## amorphous In-Ga-Zn-O (In:Ga:Zn = 1:4:1), O atom (bonded to 2 In and 2 Ga; 3.29 Å from the defect) at an O vacancy holding one H (charge +1; as H on metal; the missing O was bonded to 1 In, 1 Ga and 2 Zn; nearest metals Zn at 1.9 Å, Zn at 1.9 Å, In at 2.2 Å, Ga at 2.5 Å and Ga at 3.6 Å)
DFT-r2SCAN results
remark: not checked against measurements; a learned potential made the glass; without the cell's charged background, about 0.2 eV higher per unit of positive charge; with the core hole its sign may differ
ΔE_B(O 1s, initial state) with respect to the pristine-film O average: 0.68 eV
defect-induced initial-state shift in the O 1s binding energy of the same atom: 0.28 eV